{"compound": "Hg₂Cd₃Se₅", "space_group": "R3m, rhombohedral", "system": "under biaxial strain of +1% in the (10-10) plane", "method": "Stillinger-Weber (force field)", "V/N [Å^3/atom]": 28.2}
{"compound": "In₂AgZr", "space_group": "P4/mmm, tetragonal", "method": "TM", "formation energy per atom [eV/atom]": -0.33}
{"compound": "Ag₂Sr₂PAs", "space_group": "P-6m2, hexagonal", "method": "DFT (r2SCAN)", "calculated lowest direct bandgap [eV]": 0.315}
{"compound": "AlGa₂AsSb₂", "space_group": "P3m1, trigonal", "system": "cell parameters taken from Ga₂AlPSb₂", "method": "hybrid DFT (HSE06)", "calculated band-gap energy [eV]": 0.28}
{"compound": "SnRb₄P₂", "space_group": "R-3m, rhombohedral", "method": "hybrid DFT (HSE06)", "calculated band-gap energy [eV]": 0.00}
{"compound": "SnCdPbTe₃", "space_group": "P3m1, trigonal", "method": "PET-OMAD-S (machine-learned potential)", "formation energy per atom [eV/atom]": -0.31}
{"compound": "SrNaP", "space_group": "P4/nmm, tetragonal", "method": "DFT-PBEsol", "V/N [Å^3/atom]": 32.1}
{"compound": "Zr₂MgC", "space_group": "P6₃/mmc, hexagonal", "method": "r2SCAN-L", "V/N [Å^3/atom]": 18.9}